{"compound": "Th2NiRu", "space_group": "Fm-3m", "system": "(111) surface, no spin", "method": "r2SCAN", "remark": "perhaps lowered by a distortion", "surface energy [J/m2]": 0.94}
{"compound": "(2 1 0)-oriented CsCl-type MnNi surface", "method": "r2SCAN", "surface energy [J/m2]": 2.19}
{"compound": "(1 3 0)-oriented C2SiZr4 surface", "space_group": "Cmcm", "method": "r²SCAN+rVV10", "surface energy [J/m2]": 1.98}
{"compound": "(2 1 0)-oriented mercury ferrite surface", "space_group": "Fd-3m", "method": "r²SCAN+U+rVV10", "remark": "may be polar", "surface energy [J/m2]": 1.35}
{"compound": "Zr2TiN2", "space_group": "C2/m", "method": "r2SCAN", "energy of the cheapest swap of two unlike atoms [eV]": 0.80}
{"compound": "ZnSnAsP", "space_group": "I212121", "method": "r²SCAN+rVV10", "volume [Å³/atom]": 23.6}
{"compound": "Gd2O4Ra", "space_group": "Pnma", "method": "r2SCAN", "computed band gap [eV]": 3.78}
{"compound": "scheelite zirconium orthogermanate", "method": "HSE06", "computed least direct gap [eV]": 5.98, "computed band gap with spin-orbit coupling [eV]": 5.82, "density [g/cm³]": 6.07, "energy above competing phases [meV/atom]": -15}